Calculated properties

* Al$_5$InWO$_{12}$ in P1, +0.5% biaxial strain in the (001) plane: GGA-PBE longest Al bond length in the first coordination shell 2.125 Å, strain along the (001) plane normal -0.616 %